{"formula": "orthorhombic Ag6Au5Sn", "sg": "Immm", "xc": "DFT (r2SCAN)", "5p-projected electron count per Sn site in the occupied bands": 3.0, "band center ε_5p − E_F of occupied Sn states [eV]": -3.80}
{"formula": "Eu3Rh", "sg": "Pnma", "xc": "DFT (r2SCAN)", "on-site magnetic moment m_Rh [μB]": -0.30}